At the PBEsol level, the (001) facet of Na1 O2 S1 (P2/c, no. 13) (8.6 Å film) shows a surface energy per unit area of 0.47 J/m2.

At the r2SCAN+rVV10 level, the point defect Cu(As) in rhombohedral As2Te3 (1 in 14) (remark: doubtful) shows a unit cell dimension c of 29.64 Å.

At the PBEsol level, the (010) facet of Ag1 In1 Mg2 Se4 (Cm, no. 8) (8.5 Å film) shows a surface energy per unit area of 0.37 J/m2.

According to r2SCAN+D3(BJ), the point defect Sn(i)^0 in Mg1 O6 Sn3 Zn2 (Pmm2, no. 25) (24-atom cell) has a computed largest gap near EF of 0.231 eV and a computed occupied-unoccupied gap of 0.231 eV.